Computed values

- clean Ru(0001) surface, butyltrihydroxysilane adsorbed, 1.01 nm² cell, gas at 10 Pa: transition-state theory on rev-vdW-DF2//r2SCAN+rVV10 (remark: this method missed its lab check on desorption) common logarithm of the fraction of sites occupied by the intact molecule at equilibrium at 250 °C, disregarding reactions -2.6
- hydroxylated wurtzite ZnO(0001) surface with a bridging OH density of 5.6 nm⁻², reaction O-ZnEt* + O3 → O-Zn(CH2CH2-OOOH)* (oxidant's insertion; following O-H* + ZnEt2 → O-ZnEt* + C2H6; the grafted Zn is bonded to one O and one OH of the surface), 1.08 nm² cell: RPBE//r2SCAN+rVV10 (remark: not checked against measurements; the polar slab has an unscreened field) overall reaction energy, from the separated reactants to the product -1.38 eV, ΔE_rxn from the separated reactants to the product, at the most favourable site found -1.74 eV